At the HSE06 level, Li2TlAsI6(10-10) (space group R-3) (8.3 Å film) shows a mean distance to the nearest neighbour of 2.771 Å, a distance between the film's outermost nuclei of 9.873 Å and a shortest distance between two atoms of 2.595 Å.